We ran r2SCAN+rVV10 on the reaction O-H* + Al(iBu)3 → O-Al(iBu)2* + isobutane (first ligand exchange) on (101) face of α-cristobalite (SiO2) bearing 4.9 single silanols (≡Si–OH) per square nanometre (1.63 nm² cell) and found that its calculated thin-slab Eg including surface states prior to reaction is 6.71 eV, its calculated HOMO–LUMO gap of the thin slab at the TS (including surface states) is 4.82 eV and its calculated electronic gap of the thin slab model with its surface states following the reaction and release of any volatile product is 4.56 eV.
When the reaction O-H* + TiCl4 → O-TiCl3* + HCl (first ligand exchange) on AlN(10-10) surface with one OH bonded to each topmost Al atom and one H to each topmost N atom (0.93 nm² cell) is calculated with HSE06-D3(BJ)//r2SCAN+rVV10, the calculated thin-slab Eg including surface states prior to reaction is 5.85 eV, the highest occupied level of the slab relative to the vacuum level before the reaction is -7.55 eV and the energy of the slab's lowest unoccupied state relative to the vacuum level before reaction is -1.69 eV.